HSE06+SOC gives mobile electrons in Ba6SeTe5 [C2/m] a Seebeck coefficient at 600 K (doping 1e+18 per cm³) of -577 μV/K, a Seebeck coefficient at 600 K (doping 1e+19 per cm³) of -380 μV/K, a Seebeck coefficient at 600 K (doping 1e+20 per cm³) of -190 μV/K and a Seebeck coefficient at 600 K (doping 1e+21 per cm³) of -53 μV/K. r²SCAN+SOC gives mobile electrons in Rb4H4Te2O10·10H2O [P-1] a Seebeck coefficient at 600 K (doping 1e+18 per cm³) of -562 μV/K, a Seebeck coefficient at 600 K (doping 1e+19 per cm³) of -365 μV/K, a Seebeck coefficient at 600 K (doping 1e+20 per cm³) of -180 μV/K and a Seebeck coefficient at 600 K (doping 1e+21 per cm³) of -44 μV/K. r²SCAN+SOC gives electrons in Pb5ZrTi4O15 [Cmm2] a Seebeck coefficient at 600 K (doping 1e+18 per cm³) of -667 μV/K, a Seebeck coefficient at 600 K (doping 1e+19 per cm³) of -468 μV/K, a Seebeck coefficient at 600 K (doping 1e+20 per cm³) of -270 μV/K and a Seebeck coefficient at 600 K (doping 1e+21 per cm³) of -75 μV/K. r²SCAN+SOC predicts that mobile electrons in AgNa3O2 [Ibam] has a Seebeck coefficient at 600 K (doping 1e+18 per cm³) of -536 μV/K, a Seebeck coefficient at 600 K (doping 1e+19 per cm³) of -339 μV/K, a Seebeck coefficient at 600 K (doping 1e+20 per cm³) of -156 μV/K and a Seebeck coefficient at 600 K (doping 1e+21 per cm³) of -43 μV/K.